First-principles data

Within DFT (r2SCAN), the (111) surface of Ca4Al6O12Te (I-43m) (remark: may be polar) is found to have a surface formation energy of 1.4 J/m^2. Within DFT (r2SCAN), rhombohedral C3Mo2Ta2 (R-3m) is found to have a 300 K resistivity of 8-nm-wide square nanowires calculated with the r²SCAN functional of 26.6 μΩ-cm.